## O1 Sc3 Y1 (P21/c)
DFT (r2SCAN) results
formation energy: -1.21 eV per atom